| Crystal | Case | Theory | Remark | Segregation energy relative to a substitutional site in bulk NiAl (negative = favorable segregation) [eV] |
|---|---|---|---|---|
| Cl substituting for Ni at the Σ5 (310)[001] symmetric tilt grain boundary in CsCl-type NiAl | substituting for Ni 0.6 Å from the boundary plane, one solute atom per 0.78 nm² | r²SCAN | not checked against measurements; the solute relaxes over 1 Å off that site | -2.00 |